Q: What does MACE-MPA-0 (machine-learned potential) give for thortveitite-type Sc2Ge2O7 ((100) in-plane biaxial strain of +3%, no out-of-plane cell relaxation)?
A: The energy relative to the unstrained cell is 21.25 meV/atom and the mean in-plane stress, positive in tension is 8.332 GPa.

Q: What does LDA give for SnCdPbS3 (P3m1) ((0001) in-plane biaxial strain of +1.5%, no out-of-plane cell relaxation)?
A: The energy relative to the unstrained cell is 4.822 meV/atom and the mean in-plane stress, positive in tension is 2.342 GPa.

Q: What does r2SCAN give for HgSb2Se2Cl2 (C2/m) ((001) in-plane biaxial strain of +2.4%, no out-of-plane cell relaxation)?
A: The energy relative to the unstrained cell is 4.705 meV/atom and the mean in-plane stress, positive in tension is 0.985 GPa.

Q: What does LDA give for Zn2CdSeTe2 (P2) (-1.2% uniaxial strain parallel to [010])?
A: The energy relative to the unstrained cell is 0.733 meV/atom and the uniaxial stress, positive in tension is -0.789 GPa.

Q: What does r2SCAN give for In2Sc3Y2N7 (R3m) (biaxial ε∥ = -3%, (0001) plane)?
A: The energy relative to the unstrained cell is 32.84 meV/atom and the mean in-plane stress, positive in tension is -14.53 GPa.

Task: estimate the r2SCAN+rVV10 result for Cu3N (Pm-3m) (+3% uniaxial strain parallel to [111]).
Answer: energy relative to the unstrained cell 2.127 meV/atom and uniaxial stress, positive in tension 1.740 GPa

Task: estimate the SevenNet-l3i5 (machine-learned potential) result for Ti6O (P-31m) (biaxial ε∥ = +2%, (11-20) plane).
Answer: energy relative to the unstrained cell 7.065 meV/atom and mean in-plane stress, positive in tension 3.581 GPa

Task: estimate the SG4 result for MgCdTe2 (P-4m2) (-1.2% biaxial strain in the (001) plane).
Answer: energy relative to the unstrained cell 1.179 meV/atom and mean in-plane stress, positive in tension -0.444 GPa

Q: What does BLYP give for C40 CrSi2 (P6222) (-3% biaxial strain in the (0001) plane, other dimensions held)?
A: The energy relative to the unstrained cell is 29.20 meV/atom and the mean in-plane stress, positive in tension is -13.63 GPa.

Task: estimate the GFN1-xTB (tight binding) result for SnAg7 (Fm-3m) ((111) in-plane biaxial strain of +1.5%, no out-of-plane cell relaxation).
Answer: energy relative to the unstrained cell 7.092 meV/atom and mean in-plane stress, positive in tension 3.978 GPa

Q: What does PET-OMat-S (machine-learned potential) give for GaNiTa (F-43m) (biaxial ε∥ = -2%, (001) plane)?
A: The energy relative to the unstrained cell is 12.07 meV/atom and the mean in-plane stress, positive in tension is -6.306 GPa.

Task: estimate the PET-OMat-S (machine-learned potential) result for MgTe (Fm-3m) ((001) in-plane biaxial strain of +1.5%, no out-of-plane cell relaxation).
Answer: energy relative to the unstrained cell 3.975 meV/atom and mean in-plane stress, positive in tension 1.515 GPa

Task: estimate the PET-OMat-S+D3(BJ) (machine-learned potential) result for MoSTe (Cm) (+3% uniaxial strain along [010]).
Answer: energy relative to the unstrained cell 8.501 meV/atom and uniaxial stress, positive in tension 4.141 GPa

Task: estimate the PET-MAD-S 1.6 (machine-learned potential) result for L12 Co3Ta (Pm-3m) (biaxial ε∥ = -0.75%, (001) plane).
Answer: energy relative to the unstrained cell 1.800 meV/atom and mean in-plane stress, positive in tension -3.259 GPa

Q: What does PET-MAD-S 1.6 (machine-learned potential) give for Pt2IBr3 (P1) (-1% biaxial strain in the (001) plane)?
A: The energy relative to the unstrained cell is 0.335 meV/atom and the mean in-plane stress, positive in tension is -0.176 GPa.

Q: What does r2SCAN give for 3C-SiC (F-43m) ([110], [001] shear strain component = +0.75%)?
A: The energy relative to the unstrained cell is 0.473 meV/atom and the shear stress is 1.959 GPa.

Task: estimate the PBEsol result for Al2GaAs3 (I-4m2) (biaxial ε∥ = -2.4%, (110) plane).
Answer: energy relative to the unstrained cell 9.650 meV/atom and mean in-plane stress, positive in tension -2.855 GPa

Q: What does PET-OMat-S+D3(BJ) (machine-learned potential) give for ceria (CeO2) (Fm-3m) (under uniaxial strain of +1.5% in the [001] direction, other dimensions fixed)?
A: The energy relative to the unstrained cell is 3.176 meV/atom and the uniaxial stress, positive in tension is 5.032 GPa.

Task: estimate the rev-vdW-DF2 result for HgMgO2 (R-3m) (under uniaxial strain of +2.4% in the [0001] direction, other dimensions fixed).
Answer: energy relative to the unstrained cell 9.159 meV/atom and uniaxial stress, positive in tension 9.169 GPa

Task: estimate the r2SCAN result for cuprite Cu2O ([110], [001] shear strain component = +1.5%).
Answer: energy relative to the unstrained cell 0.059 meV/atom and shear stress 0.098 GPa

Task: estimate the PBEsol result for brownmillerite In2Ba2O5 (+1.2% uniaxial strain parallel to [100]).
Answer: energy relative to the unstrained cell 0.649 meV/atom and uniaxial stress, positive in tension 1.040 GPa

Q: What does r2SCAN+D3(BJ)-ATM give for CaSrO2 (I4_1/amd) (under uniaxial strain of +3% in the [110] direction, other dimensions fixed)?
A: The energy relative to the unstrained cell is 7.890 meV/atom and the uniaxial stress, positive in tension is 5.336 GPa.

Q: What does MACE-MPA-0 (machine-learned potential) give for Pd3Si2 (R-3m) (biaxial ε∥ = -1.2%, (0001) plane)?
A: The energy relative to the unstrained cell is 1.718 meV/atom and the mean in-plane stress, positive in tension is -1.555 GPa.

Q: What does PBEsol give for weberite-type TaLa3O7 (-1% uniaxial strain parallel to [010])?
A: The energy relative to the unstrained cell is 0.651 meV/atom and the uniaxial stress, positive in tension is -1.426 GPa.

Q: What does PBEsol give for Sc3YO8 (Cm) (biaxial ε∥ = +1.6%, (010) plane)?
A: The energy relative to the unstrained cell is 4.592 meV/atom and the mean in-plane stress, positive in tension is 4.243 GPa.

Q: What does r2SCAN give for SnSi5 (P3m1) (biaxial ε∥ = +1.5%, (0001) plane)?
A: The energy relative to the unstrained cell is 5.889 meV/atom and the mean in-plane stress, positive in tension is 2.754 GPa.

Task: estimate the PET-MAD-S 1.6 (machine-learned potential) result for NbYSe4 (C2/c) ((010) in-plane biaxial strain of +2%, no out-of-plane cell relaxation).
Answer: energy relative to the unstrained cell 9.804 meV/atom and mean in-plane stress, positive in tension 3.026 GPa

Task: estimate the WC result for AlGa2BP4 (P3m1) (biaxial ε∥ = +3%, (10-10) plane).
Answer: energy relative to the unstrained cell 20.67 meV/atom and mean in-plane stress, positive in tension 5.855 GPa

Task: estimate the optB86b-vdW result for 2H-NiBaO3 ((10-10) in-plane biaxial strain of +1.5%, no out-of-plane cell relaxation).
Answer: energy relative to the unstrained cell 3.700 meV/atom and mean in-plane stress, positive in tension 3.467 GPa

Task: estimate the PBEsol result for Ga3InAs2Sb2 (R3m) (biaxial ε∥ = +3%, (11-20) plane).
Answer: energy relative to the unstrained cell 15.66 meV/atom and mean in-plane stress, positive in tension 2.800 GPa

Task: estimate the PBEsol result for Cd4SnSe5 (I-4) (biaxial ε∥ = +2%, (001) plane).
Answer: energy relative to the unstrained cell 2.219 meV/atom and mean in-plane stress, positive in tension 0.587 GPa

Task: estimate the PET-OMAD-S (machine-learned potential) result for Y2SSe2 (Immm) (biaxial ε∥ = +3%, (100) plane).
Answer: energy relative to the unstrained cell 16.94 meV/atom and mean in-plane stress, positive in tension 3.083 GPa